Formula & Case & Functional & Remark & Result \\
\hline
a free-standing (100) film of 6 cation layers cut from polar orthorhombic (Pca21) HfO2 & polar axis c, with 2 × (O replaced by 2 F) on each face per 25 Å² cell & LDA on r2SCAN+rVV10 geometries & not checked against measurements & E_surf (mean of both faces, relative to the crystal and free HF and H2O at 0 K) -1.14 J/m²; relative energy ΔE with the bulk m-phase (P21/c) and isolated HF and H₂O at 0 K as reference states -252.2 meV per cation; total energy of the corresponding bulk phase relative to the bulk m-phase (P21/c) 48.6 meV per cation; oxygen-to-fluorine substitution energy of the bare film per O replaced by 2 F (reactant HF, byproduct H₂O, negative if favorable) -2.410 eV; size of the vacuum-level shift from one face to the other 0.00 eV \\
vacuum-separated Hf₀.₅Zr₀.₅O₂ (001) slab containing 2 cation planes and constructed from the tetragonal structure (space group P42/nmc) & indexed on a 3.6 × 3.6 × 5.2 Å cell, Hf and Zr in alternate planes, in-plane lattice relaxed, with areas as cut, bare, held to its symmetry & LDA on r2SCAN+rVV10 geometries & not checked against measurements; keeps its phase only while its symmetry is held & E_surf (mean of both faces) 0.97 J/m²; energy with respect to the bulk monoclinic (P21/c) phase 857.5 meV per cation; size of the vacuum-level shift from one face to the other 0.00 eV \\